{"formula": "Ni6GaAl", "sg": "P4/mmm", "xc": "PET-OMat-S (machine-learned potential)", "mean atomic volume [Å3/atom]": 11.3}
{"formula": "CsCl-type LiAu", "sg": "Pm-3m", "xc": "DFT (PBE)", "mean atomic volume [Å3/atom]": 15.2}
{"formula": "W2HfSnS8", "sg": "C2/m", "xc": "PET-MAD-S 1.6 (machine-learned potential)", "mean atomic volume [Å3/atom]": 21.6}
{"formula": "Cs4RhCuC4", "sg": "P-3m1", "xc": "DFT (PBE)", "mean atomic volume [Å3/atom]": 29.3}